| formula | space group | case | theory | remark | result |
|---|---|---|---|---|---|
| gaseous RuCl(CO) | - | name: carbonylchlororuthenium | ωB97X-D3(BJ) | a ground state's spin is unsure | zero-point energy correction 0.235 eV; min. harmonic vib. freq. 28 cm⁻¹; harmonic wavenumber of the highest-frequency mode 2132 cm⁻¹ |
| reaction Ti(N(CH3)2)2Cl2(g) + 5/2 [AlI3]2(g) + 13/2 H2(g) → Al3Ti(s) + 2 AlCl(g) + 2 CH3NCH2(g) + 15 HI(g) | - | - | ωB97M-V with measured sublimation enthalpies and rev-vdW-DF2's formation energy of the solid | this method missed its lab check | ΔH_rxn(298 K) 20.72 eV |
| clean Cu(111) surface | - | C atom (in C5CrO5; bonded to O and Cr) of reacted Cr(CO)6 (split into C5CrO5 (on Cu) and CO (on Cu)), adsorbed at an areal density of 1.14/nm² | r2SCAN on r2SCAN+rVV10 geometries | other products may be lower | Bader effective charge of carbon in the ground state 0.95 e |
| a single Ru adatom at a B step (with a triangular microfacet), with Sn in every third site of its edge, of Ru(0001) | - | - | RPBE | the same calculation in r2SCAN+rVV10 missed its lab check on barriers; functionals disagree on its spin; the added element's arrangement is assumed | upper-terrace diffusion barrier (hopping) 0.786 eV; barrier to adatom hopping along the ascending step edge, on the lower terrace side 1.008 eV; barrier for adatom descent by rolling over the step edge, from the upper-edge site 0.690 eV; Ehrlich–Schwöbel barrier via hopping (saddle-point energy at the step minus that on the terrace) 0.315 eV; interlayer diffusion barrier by the exchange (push-out) mechanism, from the upper step edge 0.262 eV; ES barrier for descent by exchange, E_saddle(step) − E_saddle(terrace) -0.112 eV |
| monoclinic HfO2 | P21/c | interstitial Rh, net spin 1 μB at charge +4 and 0 μB at charge +3 | HSE06 | an unsure charge correction; the host also self-traps holes; such energies were too low in their lab check | vertical photoionization energy for hole emission from charge state +4 1.02 eV |
| surface reaction SiH₄_ads → SiH₃_ads + H_ads on Mo(110) with 6.2 × 10¹⁴ cm⁻² of preadsorbed Br | - | slab area 1.12 × 10⁻¹⁴ cm² per cell | harmonic transition-state theory on rev-vdW-DF2 | this method missed its lab check on clean surfaces' barriers; an adsorbed state may be short-lived | common logarithm of the rate constant of the back reaction in s⁻¹ per site, at 300 °C and unit coverages 5.9 |
| C-type scandium oxide | - | Ti_Sc, 8a site, CN = 6 (O), d_avg = 2.12 Å | DD-RSH-CAM | this method missed its lab check on levels | ZPL (h⁺ capture at q = 0) 4.26 eV; dFC (hole capture, initial charge state 0) 1.33 eV; ⟨ħω⟩ (h⁺ capture, initial q = 0) 74 meV; Huang–Rhys factor (lower bound) for hole capture in the 0 charge state 18.0; ΔEb (classical, nonradiative hole capture, q = 0) 1.62 eV; vertical emission energy for radiative hole capture by the 0 state 2.93 eV |
| non-defect O atom near the interface of a-InGaZnO₄ with an a-SiO₂ overlayer | - | 4.2 Å into the amorphous InGaZnO4 from interface 1, total charge +1, reaction: O-H → H on another O, sought towards the channel's middle | r2SCAN | one path at one site in one model; the reactants have a lower arrangement; only H's modes are counted, with one too many at the saddle; not checked against measurements | ZPE correction to Ea,fwd with ordinary hydrogen (protium) -0.124 eV; ZPE correction to the forward barrier (D) -0.088 eV; ΔZPE‡_rev (H) -0.121 eV; ZPE correction to the reverse activation energy (D) -0.085 eV; change in reaction energy due to zero-point energy, for hydrogen -0.004 eV; change in reaction energy due to zero-point energy, deuterated -0.003 eV |
| Rh(cyclo[CCHCHCHCH])(CO)2 adsorbed on Rh(111) precovered with 5.7 CO per nm² | - | 1.57 nm² cell | optB88-vdW//rev-vdW-DF2 | the same calculation in rev-vdW-DF2 missed its lab check on clean surfaces | formation energy relative to Rh(s), CH₄(g), H₂O(g) and H₂(g) 6.68 eV |
| gaseous RuOCl2⁺ | - | doublet, cation of: dichlorooxoruthenium | ωB97X-D3(BJ) | - | zero-point energy correction 0.161 eV |
| aqueous cleavage of the Sn-O bond of Sn(CH3)(OH)2-OSn(OH)2CH3 (a cluster model of a tin-oxo resist) by oxalic acid | - | 3 addl. explicit H2O, 1 M etchant, alt. path (not lowest found), ligand association at the metal first | ωB97M-V/SMD//B3LYP-D4 | this method missed its lab check; rough, as a constrained structure stands in for a saddle; the metal has fewer neighbors than in many solids, so may react far more easily than its film; the metal may hold too few waters; ωB97M-V's barriers on metals are below measured ones; forms with a further bridge, which can be much lower, were left out | ΔG‡ at 25 °C (maximum rise in G from the reactants or any prior minimum) 32.2 kJ mol⁻¹ |
| a-Si₃N₄ with an areal density of 4.3 per nm² for NH₂ and 4.3 per nm² for NH | - | reaction N-H* + Hf(OtBu)4 → N-Hf(OtBu)3* + tBuOH (Hf(OtBu)4 = tetrakis(tert-butoxo)hafnium) at a full inhibitor layer of acetylacetone (enol) (bound by Hacac + NH2* → C5H7O2* + NH3; 3.4 per nm²), 1.16 nm² of surface per supercell | r2SCAN+rVV10 | not checked against measurements; from a constrained structure, not a true saddle; its edge-sharing tetrahedra may be unusually reactive; one patch of a glass that a learned potential made; other bonds change too; the slab has a lower form | transition-state energy referenced to the reactants at infinite separation 6.95 eV; transition-state energy difference between the inhibited and uninhibited surfaces (inhibited − uninhibited, each at its best site) 7.93 eV |
| amorphous InGaZnO4 (cooled at 3 K/ps) | - | O atom (neighbours In at 2.06 Å (which has 6 O), In at 2.07 Å (5 O), In at 2.09 Å (5 O)), defect-free, quenched sample 2, 1 eV broadening, energy scale calibrated to ZnO's measured peak | r2SCAN with half a core hole | not checked against measurements; a learned potential made the glass | O K-edge σ_abs at peak 1 of 5 0.67 Mb; maximum cross-section σ_max of O K-edge absorption peak 2 of 5 1.01 Mb; O K-edge NEXAFS cross section at the 3rd of 5 maxima 1.03 Mb; O K-edge absorption cross section at the 4th of 5 peaks 0.61 Mb; O K-edge absorption cross section at the 5th of 5 peaks 0.43 Mb |
| perovskite PbTiO3 | - | (001) film at 0% biaxial strain, space group Amm2, pseudocubic axes a ≤ b | r2SCAN+rVV10 | this method missed its lab check; the cell is polar, so this may be a frozen ferroelectric's response; r2SCAN+rVV10 missed a lab check of how strain shifts anatase's soft mode | soft-mode frequency along the a axis 39 cm⁻¹; soft-mode wavenumber along b 39 cm⁻¹; soft-mode wavenumber along c 52 cm⁻¹; soft-mode dielectric strength normalised to the sum over all polar phonons (E ∥ a) 0.91; soft-mode fraction of the ionic dielectric constant along b 0.91; fractional soft-mode contribution to ε_ion along c 0.89 |
| SiCl₂I* on Si-terminated TiSi(210) (cell axes b < c < a) | - | - | rev-vdW-DF2 | this method missed its lab check; some starts fell apart, so it may be short-lived | formation energy ΔEf with respect to gaseous HCl, SiH₄, HI and H₂ -4.18 eV |
| perovskite SrTiO₃ with 1 Ti replaced by Zr in a supercell of 4 formula units | - | strained (001) film lattice-matched in plane to SrMoO₃, P1 space group, indexed on the pseudocubic cell with a ≤ b | LDA | the same calculation in PBEsol on the r2SCAN+rVV10 structure missed its lab check; for one orientation of the dopants | clamped-ion permittivity ε∞,a 5.60; ion-clamped dielectric constant along b 5.62; ε∞ along c 5.58 |